Computed values

| Formula | Symmetry | Functional | Computed band gap [eV] |
|---|---|---|---|
| TiGe3C4 | R3m | HSEsol | 1.53 |
| Al5N2PAs2 | Cm | HISS+SOC | 1.67 |
| B7NAs6 | R3 | SCAN0 | 3.12 |
| WMo2 | Fd-3m | r2SCAN+rVV10 | 0.00 |